Simulation summary

When MgSnP2 [I-42d] (carriers: holes, per-atom: 0.05) is calculated with GGA-PBEsol, the SC transition temperature (hole-doped, 0.05 h⁺/atom) is 0.0 K, the anisotropic Tc at a doping of 0.05 holes per atom is 0.0 K, the λ at 0.05 holes/atom is 0.29 and the logarithmically averaged phonon frequency ωln for hole doping of 0.05 per atom is 12.9 meV.